Within r²SCAN+rVV10, Ba3SrBr8 (I4/mmm) is found to have a mean Bader charge (Ba) of 1.58 e, a mean Bader charge (Sr) of 1.63 e and a mean Bader charge (Br) of -0.80 e.

Within r²SCAN, YSiB (P-6m2) is found to have a mean Bader charge (Y) of 1.53 e, a mean Bader charge (Si) of 0.60 e and a mean Bader charge (B) of -2.13 e.

cubic ErPdSb (F-43m) was studied in r²SCAN, where its mean Bader charge (Er) equals 1.67 e, its mean Bader charge (Pd) equals -1.04 e and its mean Bader charge (Sb) equals -0.63 e.

Within r²SCAN+rVV10, monoclinic C13H9AgN4O3 (Cc) is found to have a mean Bader charge (Ag) of 0.65 e, a mean Bader charge (C) of 0.25 e, a mean Bader charge (O) of -0.58 e, a mean Bader charge (N) of -0.75 e and a mean Bader charge (H) of 0.09 e.

Within r²SCAN+rVV10, monoclinic Br6Cs2TlY (P21/c) is found to have a mean Bader charge (Cs) of 0.86 e, a mean Bader charge (Tl) of 0.69 e, a mean Bader charge (Y) of 2.09 e and a mean Bader charge (Br) of -0.75 e.

W2NiIr (Pmmm) was studied in r²SCAN, where its mean Bader charge (W) equals 0.67 e, its mean Bader charge (Ni) equals -0.28 e and its mean Bader charge (Ir) equals -1.07 e.

Within r²SCAN, tetragonal MoPdTa6 (I4/mmm) is found to have a mean Bader charge (Ta) of 0.31 e, a mean Bader charge (Mo) of -0.60 e and a mean Bader charge (Pd) of -1.25 e.

orthorhombic Au2MgSn (Cmcm) was studied in r²SCAN, where its mean Bader charge (Mg) equals 1.63 e, its mean Bader charge (Au) equals -1.11 e and its mean Bader charge (Sn) equals 0.59 e.

orthorhombic Ir3Mn2Rh3 (Pmmm) was studied in r²SCAN, where its mean Bader charge (Mn) equals 0.98 e, its mean Bader charge (Rh) equals -0.19 e and its mean Bader charge (Ir) equals -0.46 e.

monoclinic C4Ti2V3 (C2/m) was studied in r²SCAN, where its mean Bader charge (Ti) equals 1.45 e, its mean Bader charge (V) equals 1.42 e and its mean Bader charge (C) equals -1.79 e.

tetragonal ordered YIn0.75Al0.25 (P4/mmm) was studied in r²SCAN, where its mean Bader charge (Y) equals 1.38 e, its mean Bader charge (In) equals -1.37 e and its mean Bader charge (Al) equals -1.41 e.

Within r²SCAN, orthorhombic MoNb4Ru3 (Pmmm) is found to have a mean Bader charge (Nb) of 1.03 e, a mean Bader charge (Mo) of -0.52 e and a mean Bader charge (Ru) of -1.20 e.